Calculated properties

According to r2SCAN, an O atom (bonded to 2 In, 1 Ga and 1 Zn; 3.22 Å from the defect) at interstitial H (charge -1; as a hydroxyl; nearest metals Ga at 2.4 Å, In at 2.5 Å, In at 2.8 Å, In at 3.2 Å and Zn at 3.3 Å) in InGaZnO4 (amorphous, quench rate = 3 K/ps) (remark: not checked against measurements; a learned potential made the glass; it may ionize in a larger cell; metals trap two of the electrons, and in HSE06 such forms are almost never as stable as charge +1; includes a lasting rearrangement of the glass; without the cell's charged background, about 0.2 eV higher per unit of positive charge; with the core hole its sign may differ) has a ΔE_B(O 1s, initial state) with respect to the pristine-film O average of 0.28 eV and an O 1s binding energy shift in the initial-state approximation, relative to the same atom without the defect of 0.10 eV.